Simulation summary

compound	space group	system	functional	remark	result
Gd-substituted polar orthorhombic ZrO$_2$ with Gd on 6.25% of cation sites and 1.56% of the O sites vacant to compensate it	-	(001) film, ε$_{xx}$ = ε$_{yy}$ = -1%, single SQS cell (Zr$_{30}$Gd$_2$O$_{63}$)	r2SCAN+rVV10	not checked against measurements	direction-averaged clamped-strain static permittivity 26.6; film k value (static, out-of-plane, fixed strain) 33.2; orientationally averaged ε$_∞$ 4.98; low-frequency dielectric constant along [100], the long axis, at constant strain 20.6; b-axis static k value at fixed strain 26.0; static dielectric tensor component ε$_{33}$ at fixed strain, with 3 along the polar axis c 33.2
B-diniobium pentoxide	-	Si interstitial defect	DD-RSH-CAM	this charge state isn't settled	closest silicon–oxygen distance, charge state +4 1.75 Å; closest silicon–oxygen distance, charge state +3 1.73 Å; closest silicon–oxygen distance, charge state +2 1.72 Å
(3-aminopropyl)triethoxysilane adsorbed on bare W(110)	-	associative (non-dissociative) adsorption at 0.67 nm⁻²	rev-vdW-DF2	-	length of the shortest adsorbate-to-surface O-W bond 2.24 Å
gaseous iPr	-	name: isopropyl radical	B2GP-PLYP-D3(BJ)//ωB97X-D3(BJ)	-	first adiabatic ionization energy 7.33 eV
gaseous GeMe(SiH3)	-	name: methyl(silyl)germanium	r2SCAN-D4//ωB97X-D3(BJ)	not checked against measurements	vertical ionization potential 8.12 eV; first adiabatic ionization energy 7.60 eV; vertical electron affinity (VEA) 1.31 eV; adiabatic electron affinity EA_ad 1.49 eV; vertical detachment energy (VDE) of the anion 1.56 eV
gallium mononitride (GaN)	P6$_3$mc, No. 186	Zr on Ga's site at the inversion domain boundary of the type IDB* on (10-10), in the q = +1 charge state	PBEsol on r2SCAN geometries	not checked against measurements	E$_{seg}$ at the site nearest the fault plane, negative for binding -0.080 eV; E$_{seg}$ at the most stable site near the fault, negative for binding -0.076 eV
formation of Ta(O)(OH)$_2$(NH$_2$) and Ta(O)F(OH)$_2$ from HF and Ta(O)(OH)$_2$(NHTa(O)(OH)$_2$) in an aqueous medium	-	non-ionized species at 1 mol·L⁻¹ in pure water, solvent not modeled explicitly	ωB97M-V/SMD//B3LYP-D4	checked against only a few measurements; the continuum hydrates HF too weakly	G(products) − G(reactants) at 25 °C -75.4 kJ/mol; reaction electronic energy -76.9 kJ/mol
HF-assisted hydrolysis of the Si-F bond of SiH$_2$(SiH$_3$)-F (cluster model of halogen-etched Si) in water	-	associative pathway, 3 additional explicit waters, etchant concentration 1 mol/L	ωB97M-V/C-PCM//B3LYP-D4	this method missed its lab check	largest free energy barrier at 25 °C measured from the reactants or any preceding minimum 67.3 kJ/mol; log₁₀(k$_{TST}$/s⁻¹) per bond (25 °C, [etchant] = 1 M) 1.0
gas-phase dissociative electron attachment e⁻ + TeMeBr → TeBr + CH3⁻	-	-	ωB97M-V//ωB97X-D3(BJ)	not checked against measurements	0 K thermochemical limit for the reaction 2.12 eV
reduced-density amorphous InGaZnO$_4$ (ρ = 5.24 g cm⁻³)	-	Zn atom (bonded to 4 O; 2.50 Å from the defect) at an O vacancy holding two H (charge +2; as one H on metal and a hydroxyl; the missing O was bonded to 1 In, 1 Ga and 1 Zn; nearest metals Ga at 1.6 Å, Zn at 2.0 Å, Zn at 3.0 Å, In at 3.0 Å and In at 3.6 Å)	HSE06 on r2SCAN geometries	such values missed their lab check; a learned potential made the glass	⁶⁷Zn NQCC (C_Q) -16.2 MHz
carborundum (SiC)	F$\bar{4}$3m, No. 216	intrinsic stacking fault on (111)	PBEsol on r2SCAN geometries	-	electron potential-energy step across the fault, towards the cation face 0.243 eV
gaseous FeOCl2	-	name: dichlorooxoiron	ωB97M-V//ωB97X-D3(BJ)	spin-contaminated	energy change of the cation on relaxation from the neutral geometry (with rearrangement) -1.06 eV
hydroxyl-terminated MgO(111) with 13.1 bridging OH groups per square nanometer	-	F atom (bonded to 3 Mg of the surface; accepting an H bond from O) of reacted HF (split into F (on Mg) and H2O (with OH from the slab, with no bond to the surface)), θ = 1.09 nm⁻²	HSE06 ΔSCF on r2SCAN+rVV10 geometries	its lab check passed, but had no case like this; other products may be lower	F 1s core-electron binding energy (CEBE) from the adsorbate-free substrate's vacuum level on a scale anchored to one measured line 688.01 eV
monolayer MoSe2 on a polar monolayer of α-In2Se3-type Ga2Se3	-	2×2 on √3×√3 cells, rotated by 30°, the polar layer strained to fit, as the polar layer's dipole switches from away from MoSe2 to toward it	HSE06 on r2SCAN+rVV10 geometries	not checked against measurements	shift of the MoSe$_2$ valence band maximum relative to that of the polar layer -1.242 eV; Δ[E$_{CBM}$(MoSe$_2$) − E$_{CBM}$(polar layer)] -1.257 eV; atom-averaged electrostatic potential shift, MoSe$_2$ minus polar layer 1.231 V
amorphous In-Ga-Zn oxide (In:Ga:Zn = 1:2:1)	-	Ga atom (bonded to 5 O; 3.89 Å from the defect) at an O vacancy (charge +2; the missing O was bonded to 2 In and 1 Ga; nearest metals In at 2.4 Å, Ga at 2.6 Å, Ga at 2.8 Å, In at 3.0 Å and Ga at 3.2 Å)	DFT-r2SCAN	such values missed their lab check; a learned potential made the glass	gallium-71 quadrupolar coupling C_Q -12.7 MHz; asymmetry parameter of the nuclear quadrupole interaction 0.41
SiH$_3$OH(a) → SiH$_2$OH(a) + H(a) on the Si-terminated (110) face of Mo$_3$Si	-	-	optB88-vdW//rev-vdW-DF2	not checked against measurements	energy change of the surface reaction, each species adsorbed on its own 0.32 eV
the gas-phase dissociative electron attachment e⁻ + AgCl(C2H4) → Ag(C2H4) + Cl⁻	-	-	PBE0-D3(BJ)//ωB97X-D3(BJ)	not checked against measurements	0 K thermochemical limit for the reaction 0.65 eV
Mo$_{65}$C$_{35}$ as a non-crystalline solid	-	quenched from the melt	r2SCAN on PBEsol geometries	some light atoms bonded to each other; a learned potential made the glass	electronic density of states at the Fermi energy 0.52 states/(eV atom)
HfNi$_3$	R$\bar{3}$m, No. 166	r2SCAN lattice parameters and atomic positions	PBEsol + Boltzmann transport with a constant mean free path	not checked against measurements	orbital MR (B ⊥ I, Bλ = 100 T nm, three-axis average) 1.1 %; orbital MR (B ⊥ I, Bλ = 1000 T nm, three-axis average) 41 %; longitudinal orbital MR (three-axis average, field × mean free path = 100 T nm) 0.43 %; longitudinal orbital MR (three-axis average, field × mean free path = 1000 T nm) 12 %
elementary step SiH$_2$Cl$_2$* → SiH$_2$Cl* + Cl* on the Si termination of C54-TiSi$_2$(111) at 8.8 nm⁻² Si precoverage	-	1.36 nm² of surface per periodic cell	harmonic transition-state theory on optB88-vdW//rev-vdW-DF2	the same calculation in rev-vdW-DF2 missed its lab check on clean surfaces' barriers	200 °C forward rate constant, log10(k/s⁻¹) 2.7; 300 °C forward rate constant, log10(k/s⁻¹) 4.3; 400 °C forward rate constant, log10(k/s⁻¹) 5.5; log10 of the site-normalized backward rate constant in s⁻¹ at unit coverages, 300 °C 1.3; log10 of the probability of reaction per surface impingement from the gas at 300 °C -7.7
gallium monophosphide (GaP)	-	Si incorporated on the Ga sublattice, +1 charge state, excluding phonon scattering by free carriers	r2SCAN + T-matrix and Boltzmann transport	this method missed its lab check on dopants that give free carriers; the defect's scattering is probably a little low	defect concentration giving Δκ$_L$/κ$_L$,0 = −10% at 300 K 2.2e+19 cm^-3; defect concentration giving Δκ$_L$/κ$_L$,0 = −50% at 300 K 2.9e+20 cm^-3
the reaction chd* → cyclo[CH2CHCHCHCHCH]* + H* on Si-terminated TiSi(210) (axes b < c < a)	-	chd: 1,3-cyclohexadiene	optB88-vdW//rev-vdW-DF2	not checked against measurements	energy change of the surface reaction, each species adsorbed on its own 0.39 eV
amorphous TiSi2O6	-	reaction Ti-O + H2O → Ti-OH + H-O of one molecule with one Ti-O bond, at one 1.81 Å bond picked as typical, with the attacked Ti bonded to 4 O, and the leaving O to 1 Si and 1 Ti at an angle of 155° to the bond	rev-vdW-DF2 on r2SCAN+rVV10 geometries	barely checked against measurements; a learned potential made the glass; probably about 0.2 eV too low, to judge by coupled cluster on molecules; the search is unsure in glasses with a metal; the attacked bond doesn't fully break	relative TS energy ΔE$_{TS}$ (w.r.t. the gas-phase reactant and guest-free glass) 0.38 eV
O-deficient, Ga-doped monoclinic Hf$_{0.5}$Zr$_{0.5}$O$_2$ (P21/c), 18.8% of cation sites holding Ga and 4.69% of O sites empty for charge neutrality	-	no applied stress, one SQS realization with cell contents Hf$_{13}$Zr$_{13}$Ga$_6$O$_{61}$	DFT-HSE06	not checked against measurements; the cell is held, and may deform if free	orientationally averaged ε$_∞$ 4.20
single Ir adatom on 2 ML pseudomorphic Ru/Ir(111)	-	-	RPBE	the same calculation in r2SCAN+rVV10 missed its lab check on metal adatoms; the added element's arrangement is assumed	adatom adsorption energy, E$_{ads}$ = E(slab+atom) − E(slab) − E(atom) -5.653 eV
substitutional N at the O site in a-InGaZnO with In:Ga:Zn = 2:2:1	-	O site, original bond lengths 1.93 Å (Ga), 2.09 Å (In), 2.15 Å (Zn), 2.15 Å (In)	DFT-r2SCAN	a learned potential made the glass; not checked against measurements, and a related check on crystals missed; a single hole may be bound too weakly; one site in one model	correlation energy U 0.46 eV
interstitial In impurity in hydrogenated silicon nitride dielectric (amorphous SiN:H, [H] = 20 at.%)	-	averaged over the lowest-energy site in each cell	r2SCAN+rVV10 on r2SCAN geometries	not checked against measurements; the glass is a bond-switching model; the guest binds to a flaw of the glass in some cells	trap level E$_t$ − E$_v$ (3+/1+) 0.28 eV; trap level E$_t$ − E$_v$ (1+/0) 2.61 eV
gas-phase dissociative ionization e⁻ + ZnEtI → ZnI⁺ + C2H5 + 2 e⁻	-	-	B2GP-PLYP-D3(BJ)//ωB97X-D3(BJ)	not checked against measurements	0 K thermochemical limit for the reaction 11.03 eV
bilayer 3R-MoS$_2$ with stacking sequence AbA-BcB from bottom to top	-	compressed along the stacking direction at 1 GPa, stacking written bottom first, anions in caps	optB86b-vdW	not checked against measurements; sensitive to the choice of valence shells	interlayer spacing d (between the facing atomic planes) 2.924 Å
reaction HiPr-amd* → iPr-amd* + H* on Si-terminated CoSi2(111)	-	HiPr-amd: N,N'-diisopropylacetamidine, iPr-amd: N,N'-diisopropylacetamidinate	r2SCAN+rVV10//rev-vdW-DF2	not checked against measurements	energy change of the surface reaction, each species adsorbed on its own -0.52 eV
amorphous 5:1:3 indium-gallium-zinc oxide	-	O atom (neighbours In at 2.10 Å (which has 4 O), In at 2.10 Å (5 O), Zn at 2.12 Å (4 O), In at 2.18 Å (5 O); 2.77 Å from the defect) at an O vacancy (charge +1; the missing O was bonded to 4 In; nearest metals In at 1.9 Å, In at 2.1 Å, In at 2.1 Å, In at 2.5 Å and Zn at 3.2 Å)	LAK on r2SCAN geometries	not checked against measurements; a learned potential made the glass; the structure isn't a minimum in HSE06; it may ionize in a larger cell; this form is never the stable one in HSE06	A$_{iso}$(¹⁷O) -63.8 MHz; smallest-magnitude principal component of the oxygen-17 hyperfine interaction -54.4 MHz; intermediate-magnitude principal component of the oxygen-17 hyperfine interaction -54.5 MHz; oxygen-17 principal hyperfine parameter A of largest magnitude -82.6 MHz
C	Fd-3m	As on C's site next to N on C's site, in its lowest form at each charge	DFT-HSE06	the pair may not be bound	defect level E(+2/+1) − E$_v$, hydrostatic strain with ΔV/V₀ = -1.5% 2.428 eV; defect level E(+2/+1) − E$_v$, hydrostatic strain with ΔV/V₀ = +1.5% 2.283 eV; defect level (+2/+1) above E$_v$ with -2% biaxial strain in the (001) plane, in the energetically preferred orientation 2.165 eV; defect level (+2/+1) above E$_v$ with +2% biaxial strain in the (001) plane, in the energetically preferred orientation 1.832 eV; (+2/+1) charge transition level above the VBM at -1% strain under uniaxial stress along [110], most favorable defect orientation 2.287 eV; (+2/+1) charge transition level above the VBM at +1% strain under uniaxial stress along [110], most favorable defect orientation 2.141 eV